First-principles data

| compound | case | method | calculated band-gap energy [eV] |
|---|---|---|---|
| spinel CdIn₂O₄ | (111) biaxial strain, ε∥ = +2.4%, ε⊥ = 0 | HSE06 hybrid DFT | 2.3 |